{"compound": "loss of one F atom from adsorbed MoF6 to the Mo(321) surface, leaving MoF5* and F*, at a fluorine precoverage of 10.8 atoms per nm²", "system": "1.11 nm² cell", "method": "harmonic transition-state theory on optB88-vdW//rev-vdW-DF2", "remark": "the same calculation in rev-vdW-DF2 missed its lab check on clean surfaces' barriers; any barrier to entering the layer is left out; may be too fast, as any rise to the separated fragments isn't counted", "log10(reaction probability per collision from the gas) at 300 °C, site blocking by the layer ignored": 0.0}
{"compound": "the reaction RuF5* → RuF4* + F* on Ru(0001) precovered with 4.9 C2H5 per nm²", "system": "1.02 nm² cell", "method": "harmonic transition-state theory on RPBE//rev-vdW-DF2", "remark": "the layer has a lower arrangement that the search missed; the search may have missed a lower arrangement of the layer; any barrier to entering the layer is left out; may be too fast, as any rise to the separated fragments isn't counted; further bonds break past the saddle", "log10(reaction probability per collision from the gas) at 300 °C, site blocking by the layer ignored": 0.0}
{"compound": "the reaction SiH3N(CH3)2* → SiH2N(CH3)2* + H* on Ru/Si-terminated CsCl-type RuSi(110) precovered with 2.1 tmm per nm²", "system": "0.97 nm² cell, tmm: trimethylenemethane", "method": "harmonic transition-state theory on rev-vdW-DF2", "remark": "this method missed its lab check on clean surfaces' barriers; may be too fast, as any rise to the separated fragments isn't counted", "log10(reaction probability per collision from the gas) at 300 °C, site blocking by the layer ignored": 0.0}
{"compound": "reaction Ni(CH2CHCH2)(Cp)* → Ni(Cp)* + CH2CHCH2* on Ni/Si-terminated NiSi(111) precovered with 2.6 N(CH3)2 per nm²", "system": "1.16 nm² cell", "method": "harmonic transition-state theory on optB88-vdW//rev-vdW-DF2", "remark": "the same calculation in rev-vdW-DF2 missed its lab check on clean surfaces' barriers; the barrier may be too high, as the path starts above the reactants' lowest state; the layer rearranges into a higher form than its reference, and a lower one may exist; any barrier to entering the layer is left out; may be too fast, as any rise to the separated fragments isn't counted", "log10(reaction probability per collision from the gas) at 300 °C, site blocking by the layer ignored": -0.2}
{"compound": "decomposition of surface-bound RhH(CO)4 to surface-bound Rh(CO)4 and H on Rh(111) with 7.9 coadsorbed CO per nm²", "system": "1.01 nm² cell", "method": "harmonic transition-state theory on RPBE//rev-vdW-DF2", "remark": "only an estimate, as no saddle converged; may be too fast, as any rise to the separated fragments isn't counted", "log10(reaction probability per collision from the gas) at 300 °C, site blocking by the layer ignored": -8.0}
{"compound": "the reaction Ir(MeCp)(chd)* → Ir(cyclo[CH2CHCHCHCHCH])(MeCp)* + H* on Ir(211) precovered with 1.6 (MeCp) per nm²", "system": "1.82 nm² cell, chd: 1,3-cyclohexadiene", "method": "harmonic transition-state theory on rev-vdW-DF2", "remark": "this method missed its lab check on clean surfaces' barriers; may be too fast, as any rise to the separated fragments isn't counted", "log10(reaction probability per collision from the gas) at 300 °C, site blocking by the layer ignored": 0.0}
{"compound": "reaction Sc(MeCp)3* → Sc(cyclo[C(CH2)CHCHCHCH])(MeCp)2* + H* on Al/Sc-terminated Al3Sc(111) precovered with 3.4 C2H5 per nm²", "system": "2.03 nm² cell", "method": "harmonic transition-state theory on r²SCAN+rVV10//rev-vdW-DF2", "remark": "the same calculation in rev-vdW-DF2 missed its lab check on clean surfaces' barriers; the surface itself rearranges; the layer rearranges into a higher form than its reference, and a lower one may exist; any barrier to entering the layer is left out; may be too fast, as any rise to the separated fragments isn't counted", "log10(reaction probability per collision from the gas) at 300 °C, site blocking by the layer ignored": -9.7}
{"compound": "SiH3N(CH3)2* → SiH2N(CH3)2* + H* on Cl-precovered, Si-terminated TaSi2(10-12) (7.9 Cl/nm²)", "system": "1.53 nm² cell", "method": "harmonic transition-state theory on RPBE//rev-vdW-DF2", "remark": "the layer has a lower arrangement that the search missed; the surface itself rearranges; the layer rearranges into a higher form than its reference, and a lower one may exist; may include a further rebuilding of the surface; any barrier to entering the layer is left out; may be too fast, as any rise to the separated fragments isn't counted", "log10(reaction probability per collision from the gas) at 300 °C, site blocking by the layer ignored": -18.2}